Compound	Space group	Method	Result
CaSnB12	Fm-3m	r2SCAN	mean Bader atomic volume of calcium 13.3 Å³; mean Bader atomic volume of tin 19.5 Å³; mean Bader atomic volume of boron 9.3 Å³
MgPd$_{8}$Sn$_{2}$	No. 71	r2SCAN	mean Bader atomic volume of magnesium 5.5 Å³; mean Bader atomic volume of palladium 18.1 Å³; mean Bader atomic volume of tin 15.5 Å³
La$_{8}$Au$_{2}$Si	No. 12	r2SCAN	mean Bader atomic volume of lanthanum 29.0 Å³; mean Bader atomic volume of gold 36.5 Å³; mean Bader atomic volume of silicon 35.6 Å³
Pd$_{6}$As	No. 123	r2SCAN	mean Bader atomic volume of palladium 16.0 Å³; mean Bader atomic volume of arsenic 13.5 Å³
La$_{5}$Ge$_{2}$As	No. 140	r2SCAN	mean Bader atomic volume of lanthanum 26.9 Å³; mean Bader atomic volume of germanium 30.1 Å³; mean Bader atomic volume of arsenic 35.0 Å³
CaPd8Ga4	I4/mmm	r2SCAN	mean Bader atomic volume of calcium 12.8 Å³; mean Bader atomic volume of palladium 17.8 Å³; mean Bader atomic volume of gallium 12.4 Å³
YAsP4	P21/m	r2SCAN	mean Bader atomic volume of yttrium 16.0 Å³; mean Bader atomic volume of arsenic 25.5 Å³; mean Bader atomic volume of phosphorus 21.3 Å³
Mg$_{3}$Ag$_{3}$Ga$_{2}$	No. 189	r2SCAN	mean Bader atomic volume of magnesium 6.3 Å³; mean Bader atomic volume of silver 25.4 Å³; mean Bader atomic volume of gallium 25.5 Å³
Mn5B6	Cmmm	r2SCAN	mean Bader atomic volume of manganese 8.8 Å³; mean Bader atomic volume of boron 7.7 Å³
CdAl2Cl8	Pc	r2SCAN+rVV10	mean Bader atomic volume of cadmium 16.0 Å³; mean Bader atomic volume of aluminum 4.6 Å³; mean Bader atomic volume of chlorine 32.8 Å³
AgCu$_{2}$Br$_{6}$	No. 15	r2SCAN+U+rVV10	mean Bader atomic volume of silver 17.8 Å³; mean Bader atomic volume of copper 14.4 Å³; mean Bader atomic volume of bromine 31.7 Å³
TiNbMo$_{2}$	No. 123	r2SCAN	mean Bader atomic volume of titanium 10.4 Å³; mean Bader atomic volume of niobium 15.3 Å³; mean Bader atomic volume of molybdenum 19.5 Å³
LaGdCu2O2S2	P4mm	r2SCAN	mean Bader atomic volume of lanthanum 18.6 Å³; mean Bader atomic volume of gadolinium 15.4 Å³; mean Bader atomic volume of copper 12.6 Å³; mean Bader atomic volume of oxygen 12.4 Å³; mean Bader atomic volume of sulfur 22.6 Å³
Li$_{2}$MnPoO$_{6}$	No. 34	r2SCAN	mean Bader atomic volume of lithium 3.0 Å³; mean Bader atomic volume of manganese 6.7 Å³; mean Bader atomic volume of polonium 12.0 Å³; mean Bader atomic volume of oxygen 13.5 Å³
La11Cu4Si6	C2/m	r2SCAN	mean Bader atomic volume of lanthanum 26.0 Å³; mean Bader atomic volume of copper 19.3 Å³; mean Bader atomic volume of silicon 32.3 Å³
BaMg$_{2}$PtSi	No. 107	r2SCAN	mean Bader atomic volume of barium 26.4 Å³; mean Bader atomic volume of magnesium 7.5 Å³; mean Bader atomic volume of platinum 40.0 Å³; mean Bader atomic volume of silicon 35.9 Å³